Computed values

Compound; Case; Functional; Remark; Result
free-standing (001) slab of nonpolar orthorhombic (Pbcn) HfO2 with 6 cation layers; hkl relative to a 4.9 Å × 5.7 Å × 5.2 Å cell, unpassivated; one-shot HSE06 on r2SCAN+rVV10 orbitals and geometries; "not checked against measurements; the k-mesh can miss a band edge"; "ionisation energy (mean of both faces) 7.61 eV; average electron affinity (EA) of the top and bottom surfaces 2.38 eV; calculated energy gap (counting any surface states) 5.23 eV"
vacuum-separated Hf0.5Zr0.5O2 (011) slab containing 8 cation planes and constructed from the non-centrosymmetric orthorhombic structure (space group Pca2_1); polar axis c, Hf and Zr in alternate planes, at +3% biaxial strain, with 1 × (OH⁻ added on the positive face and H⁺ added on the negative face) per 40 Å² cell; one-shot HSE06 on r2SCAN+rVV10 orbitals and geometries; "not checked against measurements; sensitive to the arrangement of H; the k-mesh can miss a band edge"; "IE (positive polar face) 7.86 eV; IP (P⁻ surface) 6.09 eV; depth of the conduction band minimum below the vacuum level of the positive polar face 3.09 eV; χ (P⁻ surface) 1.32 eV; calculated energy gap (counting any surface states) 4.77 eV"
vacuum-separated ZrO2 (111) slab containing 5 cation planes and constructed from the non-centrosymmetric orthorhombic structure (space group Pca2_1); polarization along c, HF adsorbed on both sides, 4 per side per 46 Å² surface cell; one-shot HSE06 on r2SCAN+rVV10 orbitals and geometries; "not checked against measurements; some molecules are loosely bound and turn easily; sensitive to the arrangement of H; the k-mesh can miss a band edge"; "IE (positive polar face) 6.90 eV; IP (P⁻ surface) 9.17 eV; depth of the conduction band minimum below the vacuum level of the positive polar face 2.05 eV; χ (P⁻ surface) 4.31 eV; calculated energy gap (counting any surface states) 4.85 eV"
a free-standing (001) film of 3 cation layers cut from rutile (P42/mnm) GeO2; bare, held to its symmetry; r2SCAN+rVV10; "the same calculation in HSE06 missed its lab check; keeps its phase only while its symmetry is held; the k-mesh can miss a band edge"; IP (bulk VBM, average of both sides) 7.75 eV
freestanding anatase-phase (I41/amd) TiO2 nanosheet with (110) faces and 4 cation layers; unpassivated; HSE06 on r2SCAN+rVV10 geometries; "not checked against measurements; the k-mesh can miss a band edge"; "ionisation energy (mean of both faces) 8.23 eV; average electron affinity (EA) of the top and bottom surfaces 3.76 eV; calculated energy gap (counting any surface states) 4.47 eV"